DFT results

* MgGeN$_{2}$ (magnesium germanium nitride) [R$\bar{3}$m], -0.8% uniaxial strain along [0001]: PET-OMAD-S (machine-learned potential) energy relative to the unstrained cell 0.847 meV/atom, uniaxial stress, positive in tension -3.567 GPa
* AlN (aluminium nitride), +2.4% biaxial strain in the (0001) plane, other dimensions held: r2SCAN+D4 energy relative to the unstrained cell 19.16 meV/atom, mean in-plane stress, positive in tension 12.10 GPa
* AuIn2 [Fm-3m], -3% biaxial strain in the (001) plane: CHGNet 0.3.0 (machine-learned potential) energy relative to the unstrained cell 2.648 meV/atom, mean in-plane stress, positive in tension -0.485 GPa
* CaC2-type barium dioxide, -1.2% biaxial strain in the (001) plane: r²SCAN energy relative to the unstrained cell 3.397 meV/atom, mean in-plane stress, positive in tension -2.497 GPa
* ZrSiC$_{2}$ [R3m], +2.25% uniaxial strain along [0001], other dimensions held: SevenNet-l3i5 (machine-learned potential) energy relative to the unstrained cell 5.929 meV/atom, uniaxial stress, positive in tension 6.071 GPa
* NaTl-type LiGa, -2% biaxial strain in the (001) plane: GGA-PBEsol energy relative to the unstrained cell 2.629 meV/atom, mean in-plane stress, positive in tension -1.597 GPa
* 3C-carborundum, -2% uniaxial strain along [110]: revPBE+D3(BJ) energy relative to the unstrained cell 6.259 meV/atom, uniaxial stress, positive in tension -9.930 GPa
* AlBNP [R3m], +3% shear strain between [1-100] and [0001]: r2SCAN+D3(BJ) energy relative to the unstrained cell 2.898 meV/atom, shear stress 2.708 GPa
* ScAlN2 [R-3m], -0.8% biaxial strain in the (0001) plane: PET-OMAD-S+D3(BJ) (machine-learned potential) energy relative to the unstrained cell 2.147 meV/atom, mean in-plane stress, positive in tension -4.606 GPa
* TiSiC$_{2}$ [P3m1], +2% uniaxial strain along [1-100]: MACE-MPA-0 (machine-learned potential) energy relative to the unstrained cell 2.159 meV/atom, uniaxial stress, positive in tension 3.116 GPa
* NaSbF$_{6}$ (sodium antimony hexafluoride) [Fm$\bar{3}$m], +3% uniaxial strain along [111]: TPSS energy relative to the unstrained cell 0.317 meV/atom, uniaxial stress, positive in tension 0.394 GPa
* rutile-type rhodium(IV) oxide, -1.5% biaxial strain in the (110) plane: PET-MAD-S 1.6 (machine-learned potential) energy relative to the unstrained cell 8.960 meV/atom, mean in-plane stress, positive in tension -9.439 GPa
* epsilon-TiH2 [I4/mmm], +3.38% shear strain between [001] and [110]: PET-OMAD-S (machine-learned potential) energy relative to the unstrained cell 0.690 meV/atom, shear stress 0.950 GPa
* InN (indium mononitride), +3.6% uniaxial strain along [11-20], other dimensions held: GFN1-xTB (tight binding) energy relative to the unstrained cell 8.027 meV/atom, uniaxial stress, positive in tension 4.006 GPa
* Pd (palladium), +2.4% uniaxial strain along [001], other dimensions held: MEAM (force field) energy relative to the unstrained cell 5.850 meV/atom, uniaxial stress, positive in tension 5.168 GPa
* cubic diamond (carbon), -1.6% biaxial strain in the (001) plane: PET-OMat-S (machine-learned potential) energy relative to the unstrained cell 10.63 meV/atom, mean in-plane stress, positive in tension -18.94 GPa
* ordered Sn$_{0.25}$Si$_{0.75}$ [P3m1], -2.4% biaxial strain in the (0001) plane, other dimensions held: GGA-PBEsol energy relative to the unstrained cell 16.19 meV/atom, mean in-plane stress, positive in tension -4.807 GPa
* B6O [R-3m], -1% biaxial strain in the (0001) plane: GGA-PBEsol energy relative to the unstrained cell 3.447 meV/atom, mean in-plane stress, positive in tension -7.383 GPa
* CaZn$_{2}$Sb$_{2}$ [P$\bar{3}$m1], -1% biaxial strain in the (0001) plane: r2SCAN+D4 energy relative to the unstrained cell 1.986 meV/atom, mean in-plane stress, positive in tension -1.286 GPa
* α-alane (aluminum trihydride), +1% biaxial strain in the (10-10) plane: MACE-MPA-0 (machine-learned potential) energy relative to the unstrained cell 0.665 meV/atom, mean in-plane stress, positive in tension 1.169 GPa
* MoSi2-type Ti$_{2}$Pd, +0.75% biaxial strain in the (001) plane: MACE-MPA-0 (machine-learned potential) energy relative to the unstrained cell 0.838 meV/atom, mean in-plane stress, positive in tension 1.127 GPa
* sinoite (disilicon dinitride oxide), +2% uniaxial strain along [010]: GGA-PBEsol energy relative to the unstrained cell 3.054 meV/atom, uniaxial stress, positive in tension 4.320 GPa
* layered lithium cobalt dioxide, -3% biaxial strain in the (10-10) plane: PET-OMAD-S+D3(BJ) (machine-learned potential) energy relative to the unstrained cell 16.33 meV/atom, mean in-plane stress, positive in tension -11.68 GPa
* AlBN$_{2}$ [P$\bar{4}$m2], +4.5% biaxial strain in the (001) plane, other dimensions held: LDA energy relative to the unstrained cell 58.06 meV/atom, mean in-plane stress, positive in tension 23.76 GPa
* hexagonal diamond elemental silicon, -1.5% biaxial strain in the (10-10) plane: GFN1-xTB (tight binding) energy relative to the unstrained cell 5.496 meV/atom, mean in-plane stress, positive in tension -2.716 GPa
* ZnTe (zinc telluride), -0.5% biaxial strain in the (111) plane: RPBE energy relative to the unstrained cell 0.420 meV/atom, mean in-plane stress, positive in tension -0.427 GPa
* GaBAsSb [R3m], +2.4% biaxial strain in the (0001) plane, other dimensions held: r²SCAN energy relative to the unstrained cell 14.97 meV/atom, mean in-plane stress, positive in tension 4.597 GPa
* Hf$_{2}$Ge [I4/mcm], +2.4% biaxial strain in the (001) plane, other dimensions held: PET-OMAD-S (machine-learned potential) energy relative to the unstrained cell 17.73 meV/atom, mean in-plane stress, positive in tension 6.015 GPa
* GaBAs$_{2}$ [P$\bar{4}$m2], -2.4% uniaxial strain along [110]: LDA energy relative to the unstrained cell 3.997 meV/atom, uniaxial stress, positive in tension -2.881 GPa
* Mg2Si [Fm-3m], -1.2% uniaxial strain along [111]: rSCAN energy relative to the unstrained cell 1.152 meV/atom, uniaxial stress, positive in tension -1.472 GPa
* LiI (lithium iodide) [Fm$\bar{3}$m], +2% uniaxial strain along [001]: MACE-MPA-0 (machine-learned potential) energy relative to the unstrained cell 0.689 meV/atom, uniaxial stress, positive in tension 0.384 GPa
* cubic caesium silver antimony chloride, +2.4% biaxial strain in the (111) plane: CHGNet 0.3.0 (machine-learned potential) energy relative to the unstrained cell 2.155 meV/atom, mean in-plane stress, positive in tension 0.445 GPa